Calculated properties

## vacant O site near the interface of SiO$_{2}$ on Si$_{3}$N$_{4}$, 1.4 Å from interface 2 in a-SiO$_{2}$, coordinated by 2 Si
HISS results
remark: one site in one model; a metastable level in HSE06; the same calculation in HSE06 missed its lab check
E$_{t}$ − E$_{v}$ (+2/+1), a-Si$_{3}$N$_{4}$: 1.10 eV